Simulation summary

| formula | symmetry | case | functional | remark | maximum spin magnetic moment on a single atom [Bohr magnetons] |
|---|---|---|---|---|---|
| orthorhombic Ca3InN3 | No. 63 | neutral nitrogen interstitial, 28-atom cell | TASK | doubtful: the result may have an error that comes from the set-up or the analysis | 0.101 |